Within r²SCAN, the Ge_Sn defect in CaYSn2 in P4/mmm (1 in 16) is found to have a substitution energy E_sub of 0.25 eV.

Within r²SCAN, the As_Se defect (next to 1 Cu, 2 Mn and 1 Rh) in CuMnRhSe4 in Imma (1 in 16) (remark: not the ground state) is found to have a substitution energy E_sub of 0.86 eV.

Within PET-OMat-S (machine-learned potential), the Pd_Ir defect (site 1 of 3) in Sr2MgIr4Sb3 in C222 (1 in 12) is found to have a substitution energy E_sub of -0.50 eV.

Within r²SCAN, the Be_Mg defect in MgPt3O6 in Cmmm (1 in 4) is found to have a substitution energy E_sub of 2.28 eV.

The Y_Sn defect in Ca2SnO4 in Pbam (1 in 4) was studied in MACE-MPA-0 (machine-learned potential), where its substitution energy E_sub equals -3.29 eV.

The Cl_Br defect in KHBr2 in I4/mcm (1 in 16) was studied in r²SCAN, where its substitution energy E_sub equals -0.39 eV.

The Al_B defect in SrB2F8 in C2/m (1 in 8) was studied in r²SCAN (remark: doubtful), where its substitution energy E_sub equals -2.02 eV.

Within r²SCAN, the Fe_Co defect in U2Co2Al in P4/mbm (1 in 12) is found to have a substitution energy E_sub of 0.30 eV.

Within PBEsol, the Cd_Ag defect in Ca4AuAg2 in R-3m (1 in 8) is found to have a substitution energy E_sub of 0.04 eV.

Within optB88-vdW, the Nb_Hf defect (15-fold site) in Hf3Se in Cmcm (1 in 18) (remark: doubtful: it includes the strain energy of another functional's geometry) is found to have a substitution energy E_sub of 0.79 eV.

Within r²SCAN, the Sn_Zr defect (site 3 of 3) in HfZr5N5 in P-1 (1 in 15) is found to have a substitution energy E_sub of 5.46 eV.

Within PET-OMat-S (machine-learned potential), Cs substituting for Ba in BaMgLaRuO6 in I-4 (1 in 4) (remark: not the ground state) is found to have a substitution energy E_sub of 4.44 eV.

Within r²SCAN, In substituting for Y in YSi2 in P6/mmm (1 in 8) is found to have a substitution energy E_sub of 3.82 eV.

Within HSE06, the Cd_In defect in Ba2RuInO6 in Fm-3m (1 in 4) (remark: not the ground state; doubtful: it includes the strain energy of another functional's geometry) is found to have a substitution energy E_sub of 3.12 eV.

Within PBEsol, Zn substituting for Al (next to 7 Al, 6 Fe and 1 La) in LaFe5Al7 in C2 (1 in 14) is found to have a substitution energy E_sub of 0.66 eV.

The Sc_Zr defect in ordered Zr0.5Ti0.5Se2 in P2/m (1 in 4) was studied in r2SCAN+D3(BJ), where its substitution energy E_sub equals 0.02 eV.